ZrSn2O4 (P4/nmm) by r2SCAN+rVV10 => ΔEf -2.40 eV atom⁻¹